Calculated properties

We ran G0W0@ωB97X-D3(BJ)//ωB97X-D3(BJ) on gaseous BMe3(NMe3) (name: trimethyl(trimethylamine)boron) (remark: not checked against measurements) and found that its vertical ionization energy from occupied level 11 (counted from the HOMO, degenerate levels as one) is 20.9 eV, its vertical ionization energy from occupied level 12 (counted from the HOMO, degenerate levels as one) is 20.9 eV, its vertical ionization energy from occupied level 13 (counted from the HOMO, degenerate levels as one) is 22.2 eV, its vertical ionization energy from occupied level 14 (counted from the HOMO, degenerate levels as one) is 23.7 eV and its vertical ionization energy from occupied level 15 (counted from the HOMO, degenerate levels as one) is 29.8 eV.
When gaseous SeEt2 (name: diethylselenium) is calculated with G0W0@ωB97X-D3(BJ)//ωB97X-D3(BJ) (remark: not checked against measurements), the vertical ionization energy from occupied level 11 (counted from the HOMO, degenerate levels as one) is 20.7 eV, the vertical ionization energy from occupied level 12 (counted from the HOMO, degenerate levels as one) is 22.0 eV, the vertical ionization energy from occupied level 13 (counted from the HOMO, degenerate levels as one) is 24.3 eV and the vertical ionization energy from occupied level 14 (counted from the HOMO, degenerate levels as one) is 25.1 eV.